Simulation summary

At the r2SCAN+rVV10, against HSE06's band edges level, Mn<sub>i</sub> in Sc<sub>2</sub>TeS<sub>2</sub> in Immm shows a defect's deepest level, from the nearer band edge of 0.18 eV.

According to r2SCAN, against HSE06's band edges, Ge<sub>O</sub> in CaO<sub>3</sub> in Aea2 has a defect's deepest level, from the nearer band edge of 1.96 eV.

At the r2SCAN, against HSE06's band edges level, Fe<sub>i</sub> in SnS<sub>2</sub> in Fd-3m shows a defect's deepest level, from the nearer band edge of 1.02 eV.

According to a hydrogen-like model (on r2SCAN+rVV10's band mass), H<sub>i</sub> in In<sub>3</sub>AgSb<sub>2</sub>Te<sub>2</sub> in P-4m2 (remark: a hydrogen-like estimate) has a defect's deepest level, from the nearer band edge of 0.00 eV and a defect's donor level, below the conduction-band bottom of 0.00 eV.